Q: What does DFT-PBE give for a substitutional tin impurity at the antimony site (SnSb) (next to 1 Ga and 3 In) in InGa2AsSb2 [P3m1, No. 156] (1 out of 8)?
A: The substitution energy is 0.53 eV.

Q: What does DFT (r2SCAN) give for the (10-10) surface of intermetallic YNiAl [P-62m, No. 189] (12.1 Å thick film)?
A: The density of states within about 0.2 eV of the Fermi level is 0.768 states/eV per atom.